Computed values

polar orthorhombic HfO<sub>2</sub> with Sn substituting for 18.8% of the cations, stress-free, Hf<sub>26</sub>Sn<sub>6</sub>O<sub>64</sub> SQS supercell, one configuration by r2SCAN+rVV10 (remark: not checked against measurements; uncertain, as one strain is very soft) -> Hill bulk modulus 166 GPa, Hill shear modulus 107 GPa
2×1-reconstructed Si(001), otherwise H-terminated, reaction SnH3* → SnH* + H2(g) (elimination from an adsorbed fragment; the group's H leaves with one of its own H atoms) at the two atoms of one dimer (Ge-SnH3 and Ge-H), surface supercell of 2.36 nm² by r2SCAN+rVV10 (remark: not checked against measurements; the surface rearranged as it relaxed) -> reaction energy (to the separated products) 0.72 eV, reaction energy (to the adsorbed products, before desorption) 0.59 eV, desorption energy of the gaseous product 0.12 eV
Si, Zn substitutional paired with a Zn substitutional (Zn<sub>Si</sub>–Zn<sub>Si</sub>), q = +1, S = 1/2, ~C_2h by HSE (remark: probably depends on the cell's size; sensitive to the k-mesh) -> net spin on all the Si atoms 0.89 electrons, net spin on all the Zn atoms 0.11 electrons
V_O near the a-Al<sub>2</sub>O<sub>3</sub>/a-InGaZn<sub>4</sub>O<sub>7</sub> interface, 6.4 Å deep in the a-InGaZn<sub>4</sub>O<sub>7</sub> layer measured from interface 1, bonded to 1 Ga, 1 In and 2 Zn by HISS (remark: one site in one model; not converged with the cell's size; a lower structure may be missing; the same calculation in HSE06 missed its lab check) -> effective correlation energy U (charge +1) -0.65 eV
NiSi<sub>2</sub> (space group Fm-3m, no. 225), freestanding 1.24 nm thick membrane with (111) surface orientation, made, slab of 12 atomic layers cleaved to leave Si 0.78 Å above the underlying Ni plane on each face, upper face carrying an ordered array of 8 Cl adatoms per nm² by PBEsol on rescaled r2SCAN geometries (remark: this method missed its lab check on elements' work functions) -> work function (mean of the top and bottom faces) 5.01 eV
Rh<sub>5</sub>B<sub>4</sub> (space group P6<sub>3</sub>/mmc, no. 194), r2SCAN-optimized geometry by r2SCAN + spin-orbit coupling + Boltzmann transport with a constant mean free path (remark: not checked against measurements) -> transverse orbital magnetoresistance Δρ/ρ (averaged over three axes, with field times mean free path at 100 T nm) 3.1 %, transverse orbital magnetoresistance Δρ/ρ (averaged over three axes, with field times mean free path at 1000 T nm) 75 %, longitudinal orbital magnetoresistance Δρ/ρ (averaged over three axes, with field times mean free path at 100 T nm) 0.99 %, longitudinal orbital magnetoresistance Δρ/ρ (averaged over three axes, with field times mean free path at 1000 T nm) 15 %
wurtzite BeO (space group P63mc), H on O's site by DD-RSH-CAM -> distance from the H atom to its nearest neighbour, Be (charge +1) 1.80 Å, displacement of the H atom from the lattice site (charge +1) 0.03 Å, distance from the H atom to its nearest neighbour, Be (charge -1) 1.37 Å, displacement of the H atom from the lattice site (charge -1) 1.70 Å
bare Rh(111), F atom (bonded to 3 Rh of the surface) of the adsorbed product of the step MoF6 → MoF5* + F*, coverage 1.01 per nm² by r2SCAN ΔSCF on r2SCAN+rVV10 geometries (remark: not checked against measurements; the product may have lower forms) -> core-level F 1s binding-energy shift (relative to F bonded to Mo in gaseous MoF6, after adding the adsorbate-free surface's work function) -5.34 eV, initial-state part of the F 1s shift (relative to F bonded to Mo in gaseous MoF6, after adding the adsorbate-free surface's work function) -1.89 eV, final-state (screening) part of the F 1s shift (relative to F bonded to Mo in gaseous MoF6, after adding the adsorbate-free surface's work function) -3.45 eV